First-principles data

1. CaLa3Mg4 (space group Pmmm): DFT-r2SCAN orbital-resolved DOS at EF for Ca 3d (eV⁻¹ per Ca atom) 0.58, orbital-resolved DOS at EF for La 5d (eV⁻¹ per La atom) 1.47, orbital-resolved DOS at EF for La 4f (eV⁻¹ per La atom) 0.11
2. CaNi4Sn2 (space group I4/mcm): DFT-r2SCAN free-carrier plasma frequency 3.40 eV, root-mean-square Fermi velocity 3.60 ×10⁵ m/s, ρ0 × λ 16.4 ×10⁻¹⁶ Ω m², minimum plasma frequency 2.99 eV, maximum Drude plasma frequency 4.10 eV, electrical resistivity times electron mean free path (ρ·λ) for transport along the best axis 11.3 ×10⁻¹⁶ Ω m²
3. Mg30CdZnO32 (space group P4/mmm): r2SCAN shifted to the HSE06 gap long-wavelength index of refraction 1.71, ε∞ 2.92, index of refraction at 589 nm 1.73, static electronic birefringence 0.004, 589 nm birefringence 0.004, Abbe number Vd 62
4. La3Hf (space group I4/mmm): DFT-r2SCAN NN La–Hf separation 3.53 Å, La–La nearest-neighbor distance 3.53 Å